First-principles data

When a N interstitial defect in alpha-quartz SiO₂ (P3₂21, no. 154) (charge -2, spin 1/2, about C1 symmetry, nucleus: O with 2 Si at 1.58 to 1.74 Å, 2.57 Å from the atom with the most spin) is calculated with PBEsol on HSE06 geometries (remark: this charge is never the stable one), the isotropic hyperfine parameter a for ¹⁷O is 2.13 MHz, the ¹⁷O axial hyperfine parameter b with A∥ = a + 2b is -1.61 MHz, the ¹⁷O NQCC is -4.61 MHz and the net spin within the atom's Voronoi cell is 0.006 electrons.
When a Ti interstitial defect in monoclinic HfO₂ (P2₁/c, no. 14) (charge -1, spin 1/2, about C1 symmetry, nucleus: O with 1 Ti at 2.15 Å and 4 Hf at 2.15 to 2.27 Å, 2.15 Å from the atom with the most spin) is calculated with HSE06 hybrid DFT, the isotropic hyperfine parameter a for ¹⁷O is -9.33 MHz, the ¹⁷O axial hyperfine parameter b with A∥ = a + 2b is -0.57 MHz, the ¹⁷O NQCC is 1.57 MHz, the EFG asymmetry parameter η is 0.51, the net spin within the atom's Voronoi cell is 0.003 electrons and the atomic s spin population ρ_s (PAW sphere) is 0.001 electrons.
When a W interstitial defect in α-Al₂O₃ (charge +1, spin 1/2, about Ci symmetry, nucleus: O with 4 Al at 1.87 to 2.20 Å and 1 W at 2.13 Å, 2.13 Å from the atom with the most spin, mean of 2 alike) is calculated with DD-PBE0 on HSE06 geometries, the isotropic hyperfine parameter a for ¹⁷O is 1.82 MHz, the ¹⁷O axial hyperfine parameter b with A∥ = a + 2b is -4.21 MHz, the ¹⁷O NQCC is 1.81 MHz and the net spin within the atom's Voronoi cell is 0.039 electrons.